Calculated properties

Within PBEsol, a neutral gallium-on-arsenic antisite (site 2 of 2) in In₆GaP₅As₂ (Cm) (relative to the pure elements, supercell of 42 atoms) (remark: doubtful) is found to have a formation energy of 1.7 eV. The (110) surface of YNbIr₂Sb₂ (Pmn2₁) (8.0 Å thick film) was studied in LDA (remark: doubtful: it includes the strain energy of another functional's geometry), where its E_surf equals 2.0 J m⁻². In substituting for Ga in YCoGa (P31m) (1 in 9) was studied in r2SCAN, where its relative change in mean atomic volume equals 1.539 %. Within HISS, the (101) surface of Ti₅Zn₄Al (P4/mmm) (8.3 Å thick film) (remark: doubtful: it includes the strain energy of another functional's geometry) is found to have an E_surf of 2.1 J m⁻². Within LDA, bismuth on the sulfur site in orthorhombic SiS₂ (1-in-32 replacement) (remark: doubtful: it relaxed to a cell whose proportions differ from the given one's by over 8%) is found to have a total spin magnetic moment of the cell of 1 μ_B and a maximum local spin moment of 0.757 μ_B. Within HSEsol, the (001) surface of In₂Cu₂Sn (C2/c) (8.6 Å thick film) is found to have a vacuum work function of 4.1 eV. Hf₃Zr₂TiAg₆ (Cmm2) was studied in r2SCAN, where its bulk elastic modulus equals 122 GPa. Mg4Hf4SbAs3 (Amm2) was studied in PBEsol, where its computed VBM–CBM gap equals 0.0 eV. Within AM05, MoN (P63/mmc) is found to have an average DOS within approximately ±0.4 eV of the Fermi level of 0.450 states/eV per atom. Within r2SCAN+rVV10, tantalum on the tin site in CaSnO₃ (Pnma) (1-in-8 replacement) (remark: doubtful: it includes the strain energy of another functional's geometry) is found to have a ΔE_sub of -3.0 eV. Within vdW-DF-C09, the (110) surface of TiTa₂ (I4/mmm) (7.0 Å thick film) is found to have an average DOS within approximately ±0.2 eV of the Fermi level of 1.610 states/eV per atom. InGaAl₄SbAs₅ (Cm) was studied in GAM, where its enthalpy of formation equals 0.1 eV atom⁻¹. The (001) surface of ZrCo₄P₂ (P4₂/mnm) (7.0 Å thick film) was studied in PBEsol, where its computed VBM–CBM gap equals 0.0 eV. Within PBEsol, Mn₇PdN₂ (P4/mmm) (remark: doubtful) is found to have an average DOS within approximately ±0.4 eV of the Fermi level of 0.957 states/eV per atom, a spin polarisation near the Fermi level of -20.09 % and a maximum local spin moment of 2.894 μ_B. HfSn₄S₂Se₈ (P3m1) was studied in vdW-DF2 (remark: doubtful: it includes the strain energy of another functional's geometry), where its enthalpy of formation equals -0.4 eV atom⁻¹. Within r2SCAN+rVV10, the neutral palladium vacancy (site 2 of 5) in CrPd₁₄Ga (P4/mmm) (simulation box of 32 atoms) is found to have an average DOS within approximately ±0.4 eV of the Fermi level of 1.178 states/eV per atom, a spin polarisation near the Fermi level of 20.92 % and a maximum local spin moment of 3.418 μ_B. Within SG4, Al₃TeSe₃ (Pm) (remark: doubtful: it includes the strain energy of another functional's geometry) is found to have an Al₃Se₄–Al₃Te₄ mixing energy (R3̄m endmembers as reference) of 23.33 meV atom⁻¹. Within r2SCAN, the (110) surface of FeRhCoGa (F-43m) (4.1 Å film) is found to have an average DOS within approximately ±0.2 eV of the Fermi level of 0.626 states/eV per atom and a maximum local spin moment of 3.274 μ_B. Within MACE-MPA-0 (machine-learned potential), antimony on the tin site in AgBiSnS₄ (Imma) (1-in-4 replacement) is found to have a ΔE_sub of 0.7 eV. A neutral carbon interstitial defect in HfCr₃Ge₂ (P6₃/mmc) (simulation box of 36 atoms) was studied in PBEsol+DMFT, where its maximum PM-phase persistent d-shell moment equals 0.884 μ_B and its instantaneous d-shell moment (maximum over sites) equals 2.172 μ_B. InAl₂NAs₂ (Cm) was studied in r2SCAN, where its lattice constant a equals 12.69 Å, its unit-cell edge length b equals 3.744 Å, its lattice parameter c equals 5.322 Å, its crystallographic density Dx equals 4.761 g/cm3, its average nearest-neighbor distance ⟨dNN⟩ equals 2.155 Å and its lattice angle β of the conventional cell equals 113.4 °. Sr₃TaN₃ (Cmcm) was studied in HSE06, where its lattice constant a equals 9.114 Å, its unit-cell edge length b equals 11.16 Å, its lattice parameter c equals 5.531 Å, its crystallographic density Dx equals 5.736 g/cm3, its average nearest-neighbor distance ⟨dNN⟩ equals 2.238 Å and its avg. distance from Sr to its 4 NNs equals 2.717 Å. A neutral oxygen interstitial defect in LaTl₅S₄ (P1̄) (relative to the pure elements, supercell of 30 atoms) was studied in r2SCAN, where its formation energy equals -0.3 eV. The (100) surface of Zn₂TaN₃ (Cmc2₁) (14.6 Å thick film) was studied in PBEsol, where its E_surf equals 1.1 J m⁻².